{"formula": "amorphous Al82Si12Hf6 oxynitride with 50% N", "xc": "r2SCAN+rVV10", "remark": "a learned potential made the glass", "harmonic heat capacity (100 K) [J/(g K)]": 0.178, "harmonic heat capacity (150 K) [J/(g K)]": 0.320, "harmonic heat capacity (200 K) [J/(g K)]": 0.450, "harmonic heat capacity (250 K) [J/(g K)]": 0.559, "harmonic heat capacity (300 K) [J/(g K)]": 0.646, "harmonic heat capacity (400 K) [J/(g K)]": 0.768}
{"formula": "amorphous Ta-Nb-Al (23 at.% Nb and 18 at.% Al, balance Ta)", "xc": "r²SCAN", "remark": "a learned potential made the glass; some cells are partly ordered; this method failed its lab check", "total thermal conductivity at 300 K [W/(m K)]": 5.44, "electronic thermal conductivity at 300 K [W/(m K)]": 4.98, "vibrational thermal conductivity at 300 K [W/(m K)]": 0.46}
{"formula": "amorphous AlN", "case": "Hf on Al's site, mean over sites", "xc": "HSE", "remark": "this method failed its lab check in oxides; a learned potential made the glass", "transition level above valence band (+1/0) [eV]": 3.01, "transition level below conduction band (+1/0) [eV]": 0.51, "transition level above valence band (0/-1) [eV]": 3.03, "transition level below conduction band (0/-1) [eV]": 0.49}
{"formula": "amorphous Si87Al13 oxynitride with 29% N", "xc": "a learned potential", "density [g/cm³]": 2.580, "number density [atoms/nm³]": 77.403, "mean coordination of the cations": 4.005}
{"formula": "amorphous Fe-B-Zr (24 at.% B and 15 at.% Zr, balance Fe)", "xc": "r²SCAN", "remark": "a learned potential made the glass", "harmonic heat capacity (100 K) [J/(g K)]": 0.221, "harmonic heat capacity (150 K) [J/(g K)]": 0.310, "harmonic heat capacity (200 K) [J/(g K)]": 0.365, "harmonic heat capacity (250 K) [J/(g K)]": 0.400, "harmonic heat capacity (300 K) [J/(g K)]": 0.423, "harmonic heat capacity (400 K) [J/(g K)]": 0.451}
{"formula": "amorphous Sn50In18Si18Ga14 oxide", "xc": "r2SCAN with HSE06's shift", "remark": "a learned potential made the glass", "calculated Tauc gap [eV]": 2.765, "refractive index at 633 nm": 1.950}
{"formula": "amorphous ZrO2", "case": "Sn dopant on a Zr site", "xc": "HSE", "remark": "this method failed its lab check; a learned potential made the glass", "standard deviation over sites of the transition level above valence band (0/-1) [eV]": 0.28, "standard deviation over sites of the transition level above valence band (-1/-2) [eV]": 0.13, "standard deviation over sites of the transition level above valence band (0/-2) [eV]": 0.18}
{"formula": "amorphous Zr51Al37La12 oxide", "xc": "r2SCAN+rVV10", "remark": "a learned potential made the glass", "mean Born charge (Al) [e]": 2.91, "mean Born charge (La) [e]": 4.17, "mean Born charge (O) [e]": -2.33, "mean Born charge (Zr) [e]": 4.91}
{"formula": "amorphous B:H (22 at.% H, 1.967 g/cm3)", "xc": "r2SCAN+rVV10", "remark": "a learned potential made the glass; the alloy has partly unmixed; this method failed its lab check; its conductivities tend to be low", "Allen-Feldman thermal conductivity (600 K) [W/(m K)]": 1.37}
{"formula": "amorphous silicon aluminum germanium zirconium oxide (Al/(Si+Al+Ge+Zr) = 0.17, Ge/(Si+Al+Ge+Zr) = 0.16, Zr/(Si+Al+Ge+Zr) = 0.11)", "xc": "r2SCAN with HSE06's shift", "remark": "a learned potential made the glass", "calculated Tauc gap [eV]": 5.720, "refractive index at 633 nm": 1.621}
{"formula": "amorphous HfZrAlON (16.5 at.% Hf, 12.9 at.% Zr, 6.4 at.% Al, 55.9 at.% O and 8.3 at.% N)", "xc": "r2SCAN+rVV10", "remark": "a learned potential made the glass", "Cahill-Pohl minimum thermal conductivity at 300 K [W/(m K)]": 1.0, "Cahill-Pohl minimum thermal conductivity at high temperature [W/(m K)]": 1.2, "longitudinal speed of sound [km/s]": 5.46, "transverse speed of sound [km/s]": 2.87}
{"formula": "amorphous Ta72Mg28 oxide", "xc": "r2SCAN+rVV10", "remark": "a learned potential made the glass", "density [g/cm³]": 7.118, "Young's modulus [GPa]": 104.929, "mean coordination of the cations": 5.640, "mean bond length [Å]": 1.993, "formation energy [eV/atom]": -3.035}
{"formula": "amorphous Si59B30Ca6Ba5 oxynitride with 8% N", "xc": "r²SCAN", "remark": "a learned potential made the glass", "static dielectric constant": 5.928}
{"formula": "amorphous Co65B20Si15", "xc": "r²SCAN", "remark": "a learned potential made the glass; this method failed its lab check", "vibrational thermal conductivity at 300 K [W/(m K)]": 0.89}
{"formula": "amorphous Si47H29N18C6 at 2.487 g/cm³", "xc": "r2SCAN+rVV10", "remark": "a learned potential made the glass; this method failed its lab check; its conductivities tend to be low", "Allen-Feldman thermal conductivity (100 K) [W/(m K)]": 0.399, "Allen-Feldman thermal conductivity (150 K) [W/(m K)]": 0.561, "Allen-Feldman thermal conductivity (200 K) [W/(m K)]": 0.668, "Allen-Feldman thermal conductivity (250 K) [W/(m K)]": 0.739, "Allen-Feldman thermal conductivity (400 K) [W/(m K)]": 0.851, "Allen-Feldman thermal conductivity (500 K) [W/(m K)]": 0.885}
{"formula": "amorphous Ti-Ta-Si-Zr (18 at.% Ta, 14 at.% Si and 12 at.% Zr, balance Ti)", "xc": "r²SCAN", "remark": "a learned potential made the glass; some cells are partly ordered", "harmonic heat capacity (500 K) [J/(g K)]": 0.326, "harmonic heat capacity (600 K) [J/(g K)]": 0.329}